DFT results

## Si:Ga ([Ga] = 10^20.45 cm⁻³) grown at 1200 °C
r²SCAN results
log10 of the holes per cm³: 20.45
acceptor level: 0.0398 eV

## Na2ZrTeO6 (P21/c)
HSE06 results
calculated band gap: 4.6 eV

## TbNi4Ga (F-43m)
r²SCAN results
volume: 13 Å³/atom

## Pb2HgO2I2 (C2/m)
HSE06 results
calculated least direct gap: 2.86 eV